{"compound": "ZB Al₀.₆₇Sc₀.₃₃N containing 12.5% yttrium (cation basis)", "system": "fully relaxed Al₂₆Sc₁₆Y₆N₄₈ supercell, one special quasi-random structure", "method": "r2SCAN", "remark": "not checked against measurements", "energy relative to the wurtzite phase [meV per formula unit]": 146.6}